DFT results

1. bare W(110) versus amorphous SiO2 with 4.1 OH per nm², initial uptake of tetrakis(ethylmethylamido)hafnium after the inhibitor aniline (100 Pa; a layer with a one-molecule gap in each cell wherever it stays), precursor at 10 Pa: transition-state theory on r2SCAN+rVV10 (no better than guessing on published processes) (remark: this method missed its lab check on sticking probabilities; first steps on ideal surfaces, not a film's selectivity; one patch of a glass that a learned potential made; the slab has a lower form; this approach missed its lab check on selectivity; uptake on SiO2 may be too high; uptake on W(110) may be too high) log10 uptake rate on W(110) minus log10 uptake rate on SiO2 at 150 °C 0.0, log10 uptake rate on W(110) minus log10 uptake rate on SiO2 at 250 °C 0.0, log10 uptake rate on W(110) minus log10 uptake rate on SiO2 at 350 °C 0.0